AgIrHfSc (F-43m)
functional: DFT (PBEsol)
remark: without LO-TO splitting
top optical phonon: 228 cm⁻¹